First-principles data

1. Na2Ca6Mg3MnIr4O24 (P-1): r2SCAN meta-GGA largest site-resolved magnetic moment 2.62 μ_B, magnetization 0.08 T, energy advantage of parallel spin alignment over the best alternative arrangement -48 meV per magnetic atom
2. YCF$_{7}$ (No. 4): r²SCAN+rVV10 formation energy per atom -3.10 eV per atom
3. HfSi$_{2}$N$_{4}$ (No. 15): r2SCAN meta-GGA average volume per atom 10.8 Å3/atom
4. ThWN$_{3}$ (No. 62), (100) face: r2SCAN meta-GGA surface energy 1.58 J/m²
5. Rh$_{2}$WSn (No. 59): r2SCAN meta-GGA density ρ 13.46 g cm⁻³, E$_{compound}$ − E$_{competing}$ phases 281 meV/atom, E$_{coh}$ per atom 5.59 eV per atom, electronic density of states at the Fermi level N(E$_{F}$) 0.45 per eV per atom
6. MnAgAl$_{2}$ (No. 123): r2SCAN meta-GGA density ρ 5.99 g cm⁻³, E$_{compound}$ − E$_{competing}$ phases 25 meV/atom, electronic density of states at the Fermi level N(E$_{F}$) 0.25 per eV per atom
7. Ca2Mg3CdNiS7 (R3m): HSE06 hybrid DFT average volume per atom 19.0 Å3/atom
8. FePdSbO$_{5}$ (No. 74): r²SCAN+U+rVV10 formation energy per atom -1.19 eV per atom
9. KTeCl$_{6}$ (No. 15): r²SCAN+rVV10 average volume per atom 28.7 Å3/atom
10. Ir$_{2}$Si$_{3}$ (No. 36): r2SCAN meta-GGA average volume per atom 14.4 Å3/atom
11. TiV3B8 (P6/mmm): r2SCAN meta-GGA density ρ 5.01 g cm⁻³, E$_{compound}$ − E$_{competing}$ phases 5 meV/atom, E$_{coh}$ per atom 6.54 eV per atom, electronic density of states at the Fermi level N(E$_{F}$) 0.36 per eV per atom
12. NaLiRuNbO6 (Pc), (111) surface: r2SCAN meta-GGA surface energy 0.97 J/m²
13. CuZnGaSe$_{2}$S (No. 21): HSE06 hybrid DFT average volume per atom 21.3 Å3/atom
14. Ba$_{4}$Sr$_{2}$Ir$_{3}$Ta$_{3}$O$_{18}$ (No. 164): r2SCAN meta-GGA net magnetization 0.00 μB/atom
15. Hf$_{2}$Ga$_{2}$N (No. 1): r2SCAN meta-GGA net magnetization 0.00 μB/atom
16. FeCuAsI (No. 14): r²SCAN+rVV10 formation energy per atom -0.11 eV per atom
17. NaAgF$_{2}$ (No. 194), (11-22) face: r2SCAN meta-GGA surface energy 0.55 J/m²
18. ZnAl$_{2}$TaS$_{6}$ (No. 13): r²SCAN+rVV10 density ρ 4.45 g cm⁻³, E$_{compound}$ − E$_{competing}$ phases 35 meV/atom, E$_{coh}$ per atom 4.78 eV per atom, electronic density of states at the Fermi level N(E$_{F}$) 0.06 per eV per atom
19. SbTe2IO12 (P-1): r²SCAN+rVV10 formation energy per atom -0.88 eV per atom
20. CaMn$_{2}$GeN$_{4}$ (No. 1): r2SCAN meta-GGA largest site-resolved magnetic moment 3.57 μ_B, energy advantage of parallel spin alignment over the best alternative arrangement -122 meV per magnetic atom
21. Ni$_{2}$SiO$_{5}$ (No. 12): r²SCAN+U largest site-resolved magnetic moment 1.70 μ_B, magnetization 0.06 T, energy advantage of parallel spin alignment over the best alternative arrangement -10 meV per magnetic atom
22. TiRhBi$_{3}$ (No. 65), double counting: fixed, kelvin: 600: PBEsol+DMFT at 600 K with a fixed double counting magnetic-ion character at the poorer band edge in DMFT, set to 0 if gapless or if a wide band determines the gap 0.00 %
23. Cs3Sb2Br6Cl3 (P-3m1), (10-10) surface: r²SCAN+rVV10 surface energy 0.19 J/m²
24. Ag$_{4}$ZnS$_{3}$ (No. 1): r²SCAN+rVV10 average volume per atom 18.9 Å3/atom